{"formula": "vapor-phase abstraction reaction of CoH(PF3)4 with chlorine atoms producing Co(PF3)4 and HCl", "xc": "ωB97X-D3(BJ)", "Co–H bond distance (reacting bond, first reactant) [angstrom]": 1.48, "BO_Mayer(Co–H) of the reacting bond in reactant 1": 0.64, "q_Hirshfeld(Co) in the first reactant [e]": -0.29}